DFT results

The initial uptake of RuO4 after the inhibitor butylamine (100 Pa; a layer with a one-molecule gap in each cell wherever it stays) on uncovered TiN(100) compared with amorphous SiO2 having an OH density of 4.1 nm⁻² (precursor partial pressure 10 Pa) was studied in transition-state theory on optB88-vdW//r²SCAN+rVV10 (no better than guessing on published processes) (remark: r2SCAN+rVV10 missed its lab check on sticking probabilities; first steps on ideal surfaces, not a film's selectivity; one patch of a glass that a learned potential made; the limits are for a further step that takes 1 s or no time; the slab has a lower form; this approach missed its lab check on selectivity; uptake on TiN(100) is rough), where its lower limit of log10(uptake rate on TiN(100) / uptake rate on SiO2) at 150 °C equals 10.1, its lower limit of log10(uptake rate on TiN(100) / uptake rate on SiO2) at 250 °C equals 9.0, its lower limit of log10(uptake rate on TiN(100) / uptake rate on SiO2) at 350 °C equals 8.2, its upper bound on log10(r_TiN(100)/r_SiO2) at 150 °C equals 22.2, its upper bound on log10(r_TiN(100)/r_SiO2) at 250 °C equals 21.1 and its upper bound on log10(r_TiN(100)/r_SiO2) at 350 °C equals 20.3.